According to r2SCAN+rVV10, harmonic, AgBiK2 [#63] (element: Ag) has a square root of the one-axis MSD of silver atoms at 298 K calculated with the r²SCAN functional of 0.171 angstrom.